Relaxed structures from a DFT study of Na on Zn's site at the threading edge (a-type) dislocation in ZnO (P63mc)

They can include metastable forms and reference structures, such as a clean host or a free molecule. Learned potentials proposed many of the starting structures, and made any amorphous part.

The defect in the dipole's cell (NaO340Zn339, charge -1), relaxed in r2SCAN:
680
Lattice="27.3351 0 0 1.646 28.0585 -0.0001 0 0 10.4225" pbc="T T T"
Zn 6.298 9.13 0.017
Zn 9.205 9.25 0.002
Zn 7.696 12.091 0.01
Zn 12.346 14.797 -0.001
Zn 6.135 14.883 0.005
Zn 9.26 14.918 0.007
Zn 4.559 17.676 0
Zn 10.828 17.728 0.006
Zn 7.688 17.755 0.007
Zn 6.057 20.538 0.001
Zn 12.462 20.507 0.001
Zn 9.266 20.558 0.004
O 24.294 19.988 1.84
O 9.193 9.281 1.943
O 21.365 14.158 1.929
O 24.423 14.176 1.929
O 18.343 14.353 1.945
O 27.434 14.409 1.943
O 22.891 16.974 1.896
O 19.903 17.158 1.917
O 25.88 17.192 1.915
O 16.929 17.419 1.947
O 1.517 17.49 1.946
O 21.487 19.986 1.856
O 18.609 20.254 1.942
O 27.185 20.291 1.942
O 20.911 22.883 1.892
O 24.908 22.893 1.895
O 19.59 0.196 1.984
O 22.959 0.186 1.983
O 16.181 0.327 1.983
O 26.386 0.297 1.982
O 2.501 0.466 1.986
O 12.755 0.512 1.988
O 5.942 0.64 1.994
O 9.339 0.658 1.995
O 21.282 2.901 1.982
O 24.654 2.923 1.984
O 0.737 3.036 1.985
O 17.916 2.956 1.984
O 14.513 3.099 1.986
O 4.189 3.228 1.992
O 11.078 3.311 1.995
O 7.644 3.451 2.008
O 22.959 5.639 1.978
O 19.633 5.663 1.978
O 26.303 5.689 1.98
O 2.355 5.827 1.983
O 16.298 5.757 1.98
O 12.916 5.929 1.983
O 5.807 6.102 1.997
O 9.45 6.239 2.004
O 18.158 8.539 1.969
O 21.329 8.455 1.967
O 24.515 8.467 1.967
O 27.671 8.582 1.968
O 15.041 8.7 1.969
O 3.405 8.796 1.967
O 12.024 8.917 1.96
O 6.268 9.175 1.96
O 22.902 11.293 1.952
O 19.806 11.351 1.956
O 25.99 11.383 1.955
O 16.754 11.529 1.961
O 1.683 11.604 1.958
O 13.75 11.746 1.963
O 4.635 11.915 1.958
O 10.8 12.021 1.955
O 7.693 12.105 1.963
O 15.345 14.583 1.958
O 3.08 14.694 1.956
O 12.35 14.804 1.963
O 6.134 14.887 1.966
O 9.262 14.922 1.968
O 13.912 17.607 1.962
O 4.569 17.675 1.963
O 10.826 17.728 1.969
O 7.692 17.753 1.97
O 2.915 20.441 1.955
O 15.572 20.396 1.954
O 6.072 20.531 1.967
O 12.447 20.503 1.967
O 9.266 20.552 1.971
O 17.609 23.02 1.963
O 28.233 23.043 1.962
O 4.267 23.2 1.971
O 14.267 23.183 1.971
O 7.611 23.277 1.977
O 10.939 23.27 1.977
O 22.914 25.482 1.993
O 19.482 25.63 1.98
O 26.359 25.627 1.979
O 2.467 25.784 1.977
O 16.065 25.794 1.978
O 5.894 25.94 1.983
O 12.663 25.947 1.984
O 9.283 25.997 1.986
Na 22.909 21.762 2.449
Zn 22.899 18.833 2.501
Zn 25.784 19.052 2.547
Zn 19.305 22.027 2.538
Zn 26.53 22.072 2.54
Zn 19.588 2.07 2.601
Zn 22.969 2.06 2.601
Zn 16.183 2.201 2.603
Zn 26.386 2.17 2.603
Zn 2.501 2.345 2.605
Zn 12.752 2.395 2.605
Zn 5.961 2.531 2.608
Zn 9.334 2.549 2.609
Zn 17.946 4.827 2.604
Zn 21.29 4.77 2.604
Zn 24.639 4.793 2.605
Zn 0.687 4.906 2.606
Zn 14.573 4.97 2.604
Zn 4.127 5.097 2.61
Zn 11.134 5.184 2.612
Zn 7.643 5.351 2.616
Zn 19.72 7.527 2.606
Zn 22.924 7.504 2.606
Zn 26.125 7.549 2.607
Zn 16.551 7.61 2.607
Zn 1.941 7.659 2.608
Zn 13.451 7.74 2.607
Zn 4.985 7.835 2.612
Zn 10.462 7.929 2.609
Zn 21.337 10.314 2.6
Zn 24.473 10.326 2.6
Zn 18.224 10.396 2.603
Zn 27.577 10.438 2.602
Zn 3.272 10.648 2.601
Zn 15.175 10.556 2.604
Zn 12.171 10.765 2.599
Zn 6.22 11.012 2.621
Zn 9.228 11.102 2.615
Zn 22.901 13.148 2.582
Zn 19.796 13.204 2.588
Zn 26.001 13.237 2.586
Zn 16.768 13.386 2.594
Zn 1.686 13.461 2.592
Zn 13.768 13.602 2.598
Zn 4.668 13.761 2.608
Zn 7.708 13.941 2.619
Zn 10.771 13.86 2.612
Zn 21.345 16.006 2.555
Zn 24.452 16.026 2.554
Zn 18.337 16.207 2.58
Zn 27.457 16.264 2.579
Zn 15.357 16.442 2.594
Zn 3.1 16.548 2.599
Zn 6.151 16.736 2.612
Zn 12.333 16.654 2.607
Zn 9.252 16.771 2.615
Zn 20.008 19.012 2.552
Zn 1.418 19.348 2.585
Zn 17.054 19.278 2.583
Zn 4.51 19.533 2.6
Zn 13.986 19.465 2.598
Zn 7.672 19.611 2.607
Zn 10.846 19.586 2.606
Zn 15.918 22.236 2.575
Zn 2.6 22.286 2.576
Zn 5.95 22.393 2.594
Zn 9.274 22.417 2.599
Zn 12.59 22.363 2.593
Zn 21.16 24.661 2.569
Zn 24.672 24.674 2.57
Zn 17.744 24.88 2.578
Zn 28.106 24.901 2.578
Zn 4.209 25.069 2.592
Zn 7.6 25.147 2.601
Zn 10.964 25.14 2.601
Zn 14.335 25.051 2.592
Zn 22.918 27.366 2.59
Zn 19.502 27.491 2.598
Zn 26.341 27.488 2.598
Zn 2.456 27.657 2.597
Zn 16.075 27.669 2.597
Zn 5.903 27.82 2.602
Zn 12.664 27.826 2.603
Zn 9.291 27.875 2.607
Zn 7.766 8.339 2.782
O 22.903 13.13 4.544
O 19.787 13.188 4.55
O 26.016 13.22 4.549
O 21.336 15.976 4.51
O 24.466 15.995 4.511
O 18.343 16.201 4.545
O 27.454 16.26 4.545
O 22.9 18.769 4.453
O 20.04 19.019 4.519
O 25.758 19.063 4.518
O 19.586 2.088 4.59
O 22.973 2.079 4.59
O 16.184 2.212 4.592
O 26.386 2.186 4.592
O 2.501 2.368 4.595
O 12.75 2.411 4.597
O 5.956 2.536 4.603
O 9.335 2.551 4.604
O 17.947 4.839 4.586
O 21.291 4.782 4.585
O 24.64 4.809 4.586
O 0.686 4.923 4.588
O 14.574 4.981 4.589
O 4.127 5.115 4.597
O 11.126 5.2 4.601
O 7.629 5.313 4.616
O 19.721 7.527 4.574
O 22.925 7.507 4.574
O 16.556 7.609 4.573
O 26.126 7.553 4.573
O 1.945 7.662 4.572
O 13.462 7.736 4.569
O 4.99 7.837 4.57
O 10.489 7.924 4.56
O 7.794 8.039 4.626
O 21.336 10.306 4.564
O 24.478 10.318 4.564
O 18.22 10.387 4.567
O 27.587 10.429 4.566
O 15.172 10.546 4.571
O 3.284 10.644 4.568
O 12.168 10.765 4.566
O 6.247 10.956 4.571
O 9.214 11.06 4.561
O 16.76 13.375 4.562
O 1.699 13.452 4.56
O 13.758 13.593 4.568
O 4.687 13.736 4.569
O 10.759 13.842 4.57
O 7.711 13.917 4.573
O 15.356 16.431 4.565
O 3.106 16.533 4.565
O 12.327 16.643 4.573
O 6.155 16.723 4.575
O 9.249 16.759 4.577
O 1.402 19.338 4.557
O 17.074 19.268 4.557
O 4.503 19.526 4.573
O 13.994 19.457 4.573
O 7.669 19.607 4.579
O 10.847 19.58 4.579
O 19.336 22.036 4.582
O 26.501 22.084 4.579
O 15.928 22.241 4.577
O 2.591 22.293 4.576
O 5.947 22.399 4.582
O 9.273 22.422 4.585
O 12.591 22.367 4.582
O 21.194 24.657 4.589
O 24.639 24.672 4.587
O 17.744 24.896 4.579
O 28.106 24.921 4.578
O 4.209 25.087 4.584
O 14.334 25.065 4.585
O 7.6 25.162 4.589
O 10.963 25.153 4.589
O 22.918 27.396 4.588
O 19.508 27.489 4.594
O 26.337 27.489 4.593
O 2.457 27.681 4.59
O 16.074 27.687 4.591
O 5.902 27.838 4.594
O 12.663 27.84 4.594
O 9.29 27.889 4.597
O 22.913 21.703 4.884
Zn 22.894 16.971 5.125
Zn 19.59 0.198 5.205
Zn 22.958 0.19 5.205
Zn 16.192 0.322 5.204
Zn 26.373 0.296 5.204
Zn 2.494 0.48 5.206
Zn 12.761 0.523 5.206
Zn 5.939 0.646 5.21
Zn 9.343 0.662 5.21
Zn 21.281 2.906 5.207
Zn 24.653 2.932 5.206
Zn 0.732 3.048 5.205
Zn 17.916 2.963 5.205
Zn 14.516 3.107 5.203
Zn 4.189 3.243 5.205
Zn 11.075 3.329 5.203
Zn 7.646 3.43 5.208
Zn 22.959 5.641 5.203
Zn 19.632 5.664 5.202
Zn 26.304 5.693 5.199
Zn 2.365 5.832 5.189
Zn 16.292 5.757 5.195
Zn 12.896 5.931 5.179
Zn 5.835 6.117 5.172
Zn 9.389 6.297 5.156
Zn 18.162 8.532 5.205
Zn 21.329 8.451 5.204
Zn 24.514 8.464 5.205
Zn 27.67 8.575 5.205
Zn 15.052 8.689 5.206
Zn 3.4 8.791 5.208
Zn 12.047 8.914 5.205
Zn 6.299 9.13 5.228
Zn 9.205 9.25 5.213
Zn 19.806 11.347 5.202
Zn 22.903 11.289 5.2
Zn 25.993 11.379 5.201
Zn 16.757 11.524 5.203
Zn 1.683 11.602 5.203
Zn 13.755 11.74 5.206
Zn 4.647 11.896 5.209
Zn 10.797 12.007 5.21
Zn 7.696 12.091 5.221
Zn 21.365 14.156 5.184
Zn 24.427 14.175 5.184
Zn 18.348 14.357 5.19
Zn 27.432 14.416 5.189
Zn 15.346 14.578 5.201
Zn 3.085 14.687 5.203
Zn 12.347 14.797 5.212
Zn 6.136 14.882 5.217
Zn 9.26 14.918 5.219
Zn 19.934 17.181 5.16
Zn 25.849 17.224 5.159
Zn 16.947 17.419 5.195
Zn 1.502 17.49 5.197
Zn 13.92 17.603 5.21
Zn 4.561 17.675 5.213
Zn 10.828 17.728 5.218
Zn 7.689 17.754 5.219
Zn 21.583 19.996 5.209
Zn 24.203 20.027 5.198
Zn 18.671 20.248 5.175
Zn 27.129 20.291 5.174
Zn 2.882 20.445 5.206
Zn 15.607 20.396 5.204
Zn 6.058 20.537 5.214
Zn 12.462 20.506 5.213
Zn 9.266 20.558 5.216
Zn 21.16 22.772 5.237
Zn 24.667 22.789 5.236
Zn 17.682 23.015 5.188
Zn 28.163 23.042 5.189
Zn 4.241 23.21 5.203
Zn 14.294 23.189 5.203
Zn 7.604 23.288 5.21
Zn 10.947 23.279 5.21
Zn 22.914 25.49 5.186
Zn 19.521 25.583 5.19
Zn 26.319 25.585 5.19
Zn 2.447 25.791 5.2
Zn 16.084 25.796 5.2
Zn 5.885 25.952 5.206
Zn 9.284 26.007 5.21
Zn 12.672 25.955 5.206
O 21.365 14.155 7.14
O 24.422 14.174 7.14
O 22.891 16.95 7.074
O 19.926 17.174 7.121
O 25.854 17.216 7.12
O 21.544 20.056 7.136
O 24.228 20.07 7.134
O 18.642 20.253 7.134
O 27.148 20.29 7.132
O 19.589 0.192 7.196
O 22.961 0.182 7.195
O 16.19 0.311 7.196
O 26.378 0.282 7.195
O 2.498 0.46 7.198
O 12.759 0.507 7.199
O 5.941 0.637 7.205
O 9.34 0.656 7.206
O 21.282 2.897 7.194
O 24.655 2.92 7.195
O 0.734 3.03 7.197
O 17.915 2.954 7.195
O 14.517 3.093 7.198
O 4.188 3.226 7.204
O 11.079 3.308 7.207
O 7.644 3.449 7.22
O 22.96 5.637 7.19
O 19.633 5.661 7.19
O 26.303 5.688 7.191
O 2.354 5.825 7.195
O 16.298 5.756 7.191
O 12.918 5.927 7.194
O 5.806 6.102 7.209
O 9.451 6.237 7.215
O 18.158 8.539 7.18
O 21.328 8.453 7.178
O 24.515 8.466 7.178
O 27.671 8.582 7.179
O 15.042 8.701 7.181
O 3.404 8.797 7.178
O 12.024 8.917 7.172
O 6.267 9.177 7.171
O 9.193 9.282 7.154
O 22.902 11.291 7.163
O 19.806 11.35 7.167
O 25.99 11.383 7.166
O 16.756 11.532 7.173
O 1.681 11.609 7.171
O 13.751 11.748 7.174
O 4.633 11.918 7.17
O 10.8 12.022 7.167
O 7.692 12.106 7.175
O 18.349 14.362 7.156
O 27.427 14.42 7.155
O 15.348 14.587 7.17
O 3.076 14.699 7.168
O 12.352 14.806 7.174
O 6.132 14.889 7.178
O 9.261 14.923 7.18
O 16.94 17.426 7.161
O 1.504 17.498 7.161
O 13.918 17.61 7.174
O 4.562 17.678 7.176
O 10.828 17.729 7.181
O 7.689 17.754 7.183
O 2.894 20.441 7.168
O 15.592 20.397 7.167
O 6.064 20.53 7.18
O 12.455 20.503 7.179
O 9.266 20.551 7.183
O 21.126 22.789 7.226
O 24.707 22.805 7.221
O 17.662 23.01 7.174
O 28.186 23.032 7.172
O 4.251 23.195 7.183
O 14.284 23.178 7.184
O 7.607 23.274 7.19
O 10.944 23.268 7.19
O 22.914 25.5 7.181
O 19.512 25.586 7.184
O 26.331 25.586 7.183
O 2.455 25.774 7.189
O 16.077 25.784 7.19
O 5.89 25.936 7.195
O 12.667 25.943 7.195
O 9.284 25.994 7.198
Zn 22.894 18.762 7.705
Zn 22.91 21.657 7.678
Zn 19.352 22.015 7.747
Zn 26.485 22.061 7.747
Zn 19.586 2.066 7.813
Zn 22.972 2.056 7.813
Zn 16.187 2.19 7.813
Zn 26.383 2.159 7.814
Zn 2.5 2.341 7.816
Zn 12.754 2.391 7.816
Zn 5.961 2.529 7.819
Zn 9.334 2.547 7.82
Zn 17.946 4.825 7.815
Zn 21.29 4.767 7.815
Zn 24.64 4.791 7.816
Zn 0.686 4.902 7.817
Zn 14.574 4.966 7.815
Zn 4.126 5.096 7.821
Zn 11.135 5.182 7.824
Zn 7.643 5.35 7.827
Zn 19.72 7.525 7.817
Zn 22.924 7.503 7.817
Zn 26.126 7.548 7.818
Zn 16.55 7.61 7.818
Zn 1.941 7.658 7.82
Zn 13.452 7.739 7.818
Zn 4.984 7.835 7.823
Zn 10.462 7.929 7.82
Zn 21.337 10.313 7.811
Zn 24.474 10.325 7.811
Zn 18.224 10.396 7.814
Zn 27.577 10.439 7.814
Zn 15.177 10.557 7.815
Zn 3.269 10.651 7.812
Zn 12.172 10.765 7.81
Zn 6.218 11.014 7.832
Zn 9.228 11.104 7.826
Zn 22.901 13.144 7.794
Zn 19.795 13.203 7.799
Zn 26.002 13.236 7.797
Zn 16.773 13.392 7.804
Zn 1.68 13.468 7.802
Zn 13.771 13.605 7.809
Zn 4.664 13.764 7.819
Zn 7.707 13.943 7.831
Zn 10.772 13.862 7.823
Zn 21.347 15.999 7.772
Zn 24.451 16.019 7.77
Zn 18.354 16.22 7.788
Zn 27.436 16.279 7.787
Zn 15.367 16.447 7.805
Zn 3.088 16.554 7.81
Zn 6.145 16.739 7.823
Zn 12.338 16.657 7.818
Zn 9.252 16.773 7.826
Zn 20.03 19.023 7.758
Zn 25.76 19.067 7.759
Zn 17.081 19.287 7.797
Zn 1.388 19.359 7.799
Zn 4.496 19.537 7.811
Zn 14 19.469 7.808
Zn 7.668 19.613 7.817
Zn 10.85 19.588 7.816
Zn 15.946 22.239 7.782
Zn 2.574 22.288 7.784
Zn 5.941 22.393 7.804
Zn 9.274 22.417 7.81
Zn 12.599 22.364 7.803
Zn 21.2 24.661 7.791
Zn 24.634 24.673 7.79
Zn 17.755 24.873 7.795
Zn 28.096 24.893 7.795
Zn 14.34 25.048 7.804
Zn 4.204 25.066 7.804
Zn 7.598 25.145 7.812
Zn 10.966 25.138 7.812
Zn 22.918 27.372 7.809
Zn 19.51 27.462 7.804
Zn 26.334 27.46 7.804
Zn 2.453 27.65 7.808
Zn 16.079 27.662 7.808
Zn 5.901 27.817 7.813
Zn 12.665 27.823 7.814
Zn 9.291 27.873 7.818
Zn 7.765 8.342 7.994
O 22.896 18.739 9.641
O 21.342 15.976 9.725
O 24.461 15.998 9.725
O 20.007 18.995 9.709
O 25.774 19.05 9.711
O 19.585 2.087 9.802
O 22.974 2.079 9.801
O 16.184 2.212 9.802
O 26.386 2.186 9.801
O 2.501 2.367 9.805
O 12.75 2.411 9.808
O 5.956 2.536 9.814
O 9.335 2.551 9.815
O 17.947 4.839 9.797
O 21.291 4.781 9.796
O 24.64 4.809 9.797
O 0.686 4.923 9.799
O 14.574 4.981 9.799
O 4.127 5.115 9.808
O 11.126 5.2 9.811
O 7.63 5.314 9.826
O 19.721 7.527 9.785
O 22.925 7.506 9.785
O 16.556 7.609 9.784
O 26.126 7.552 9.784
O 1.944 7.662 9.782
O 13.462 7.736 9.78
O 4.99 7.837 9.781
O 10.488 7.923 9.771
O 7.794 8.039 9.837
O 21.336 10.305 9.775
O 24.478 10.318 9.775
O 18.22 10.386 9.778
O 27.587 10.429 9.777
O 15.171 10.545 9.781
O 3.284 10.644 9.778
O 12.167 10.765 9.777
O 6.246 10.956 9.782
O 9.214 11.06 9.772
O 22.903 13.129 9.755
O 19.786 13.187 9.76
O 26.015 13.22 9.76
O 16.758 13.374 9.771
O 1.699 13.452 9.77
O 13.757 13.592 9.779
O 4.686 13.736 9.78
O 10.758 13.842 9.781
O 7.711 13.917 9.784
O 18.341 16.196 9.752
O 27.451 16.259 9.752
O 15.355 16.43 9.776
O 3.105 16.533 9.776
O 12.327 16.643 9.784
O 6.154 16.724 9.786
O 9.249 16.76 9.788
O 1.399 19.339 9.769
O 17.071 19.268 9.769
O 4.502 19.526 9.783
O 13.992 19.457 9.782
O 7.669 19.607 9.79
O 10.847 19.581 9.789
O 22.929 21.712 9.788
O 19.305 22.018 9.756
O 26.533 22.068 9.754
O 15.924 22.242 9.781
O 2.595 22.294 9.781
O 5.948 22.4 9.792
O 9.273 22.422 9.795
O 12.59 22.368 9.792
O 21.197 24.679 9.789
O 24.64 24.698 9.788
O 17.747 24.894 9.792
O 28.105 24.92 9.79
O 4.21 25.088 9.795
O 14.334 25.066 9.795
O 7.6 25.162 9.8
O 10.963 25.153 9.8
O 22.918 27.394 9.806
O 19.507 27.487 9.798
O 26.339 27.49 9.797
O 2.457 27.68 9.799
O 16.074 27.686 9.8
O 5.902 27.838 9.804
O 12.663 27.84 9.805
O 9.29 27.889 9.808
Zn 19.587 0.196 10.415
Zn 22.961 0.188 10.415
Zn 16.194 0.321 10.413
Zn 26.372 0.296 10.413
Zn 2.494 0.48 10.417
Zn 12.761 0.522 10.417
Zn 5.939 0.646 10.421
Zn 9.344 0.662 10.421
Zn 21.281 2.905 10.417
Zn 24.653 2.932 10.417
Zn 0.732 3.047 10.415
Zn 17.915 2.962 10.416
Zn 14.516 3.106 10.414
Zn 4.189 3.243 10.416
Zn 11.075 3.329 10.414
Zn 7.646 3.43 10.419
Zn 22.959 5.641 10.414
Zn 19.632 5.663 10.413
Zn 26.305 5.693 10.41
Zn 2.365 5.832 10.4
Zn 16.292 5.757 10.406
Zn 12.896 5.931 10.39
Zn 5.835 6.117 10.383
Zn 9.389 6.297 10.366
Zn 18.162 8.531 10.416
Zn 21.329 8.451 10.416
Zn 24.513 8.464 10.416
Zn 27.669 8.576 10.417
Zn 15.052 8.689 10.416
Zn 3.4 8.791 10.418
Zn 12.047 8.914 10.415
Zn 19.805 11.345 10.413
Zn 22.903 11.289 10.412
Zn 25.993 11.379 10.413
Zn 16.756 11.523 10.414
Zn 1.683 11.603 10.413
Zn 13.755 11.74 10.417
Zn 4.647 11.896 10.42
Zn 10.796 12.007 10.42
Zn 21.365 14.154 10.396
Zn 24.427 14.174 10.396
Zn 18.346 14.354 10.401
Zn 27.433 14.417 10.399
Zn 15.346 14.577 10.412
Zn 3.084 14.687 10.413
Zn 22.895 16.964 10.378
Zn 19.929 17.17 10.382
Zn 25.849 17.224 10.38
Zn 16.947 17.417 10.403
Zn 1.499 17.491 10.404
Zn 13.92 17.604 10.42
Zn 21.569 19.943 10.395
Zn 24.195 20.01 10.372
Zn 18.671 20.239 10.408
Zn 27.118 20.281 10.41
Zn 2.879 20.447 10.414
Zn 15.606 20.398 10.413
Zn 21.117 22.77 10.391
Zn 24.714 22.792 10.392
Zn 17.678 23.011 10.405
Zn 28.167 23.038 10.404
Zn 4.241 23.21 10.412
Zn 14.294 23.189 10.412
Zn 7.604 23.288 10.42
Zn 10.947 23.279 10.419
Zn 22.915 25.485 10.418
Zn 19.524 25.583 10.415
Zn 26.319 25.588 10.414
Zn 2.446 25.79 10.412
Zn 16.085 25.795 10.412
Zn 5.885 25.952 10.418
Zn 9.284 26.007 10.421
Zn 12.673 25.955 10.418
